Calculated properties

Crystal; Symmetry; System; Method; Result
Zr2(PO4)2(SO4); Pc; -; r2SCAN+rVV10; total magnetic moment per atom 0.0 Bohr magnetons per atom
Lu2SrO4; Pnma; (100) face; r2SCAN; γ_surf 1.2 J m⁻²
ZrSnTe4; Cmc21; -; AMSET without the carriers' screening of phonons (r2SCAN's bands fitted to HSE06's, with spin-orbit coupling); "AMSET-calculated hole mobility μ_h at 900 K 36 cm² V⁻¹ s⁻¹; AMSET power factor S²σ at optimal hole doping at 900 K 10.7 μW/(cm K²); AMSET thermopower at 900 K for 10¹⁹ cm⁻³ hole doping 293 uV/K; dimensionless figure of merit at 900 K, optimized over hole concentration, for an assumed phonon thermal conductivity 0.66; AMSET hole mobility along the second-best axis at 900 K 32 cm² V⁻¹ s⁻¹; 1/τ_POP (holes, pure crystal, 900 K) 92.5 per ps"
Mg4Sb2O9; P-3c1; -; r2SCAN; "lattice thermal conductivity κ_a at 300 K from r2SCAN BTE calculations 10.78 W/m·K; r2SCAN lattice thermal conductivity κ_L in the b direction at 300 K from the phonon Boltzmann equation 10.78 W/m·K; κ_ph ∥ c (300 K, BTE, r2SCAN) 11.30 W/m·K; thermal-conductivity-weighted median phonon mean free path at 300 K from r2SCAN BTE calculations 73.0 nm; direction-averaged phonon thermal conductivity of the isotopically pure crystal at 300 K from the Boltzmann transport equation with r2SCAN 11.10 W/m·K; four-phonon contribution to the total scattering rate of heat-carrying phonons at 300 K (BTE, r2SCAN) 2.5 %"